Computed values

At the GGA-PBEsol level, tetragonal Ni-In compound NiIn2 (I4/mcm, No. 140) shows a ρλ figure of merit for c-axis transport of 12.44 10⁻¹⁶ Ω m².

At the GGA-PBEsol level, cubic antiperovskite MgCNi3 ((001) in-plane biaxial strain of -1%) shows a ρλ figure of merit for c-axis transport of 10.88 10⁻¹⁶ Ω m², a strain energy of 2.644 meV/atom and a ⟨σ_∥⟩ (tension positive) of -4.119 GPa.